Task: estimate the r2SCAN result for LaYMgAl [F-43m].
Answer: average volume per atom 27.1 Å3/atom

Task: estimate the r2SCAN result for LaNiAs<sub>2</sub> [Cmcm].
Answer: average volume per atom 19.7 Å3/atom

Q: What does r2SCAN+U give for KCeBr<sub>3</sub> [C2/m]?
A: The average volume per atom is 35.6 Å3/atom.

Task: estimate the r2SCAN+rVV10 result for Rb<sub>4</sub>Tb<sub>3</sub>NpS<sub>8</sub> [R-3m].
Answer: average volume per atom 27.5 Å3/atom

Q: What does r2SCAN give for Mg3PoO6 [R-3]?
A: The average volume per atom is 11.7 Å3/atom.

Task: estimate the r2SCAN result for Y2FeIr3 [R-3m].
Answer: average volume per atom 17.5 Å3/atom

Q: What does r2SCAN+rVV10 give for Rb2PuZrTe4 [P2/m]?
A: The average volume per atom is 35.6 Å3/atom.

Q: What does r2SCAN+rVV10 give for Ba<sub>2</sub>Pd<sub>4</sub>GeBi<sub>3</sub> [P-4m2]?
A: The average volume per atom is 24.8 Å3/atom.

Q: What does r2SCAN give for Nb<sub>3</sub>NiSi<sub>3</sub> [C2/m]?
A: The average volume per atom is 14.5 Å3/atom.

Q: What does r2SCAN give for LaGa<sub>2</sub>Al<sub>2</sub> [P4/nmm]?
A: The average volume per atom is 20.6 Å3/atom.

Q: What does r2SCAN give for Yb5Cu2Cd [I4/mcm]?
A: The average volume per atom is 25.9 Å3/atom.

Task: estimate the r2SCAN result for Hf<sub>3</sub>Rh<sub>2</sub>CuGaAl<sub>2</sub> [Amm2].
Answer: average volume per atom 16.5 Å3/atom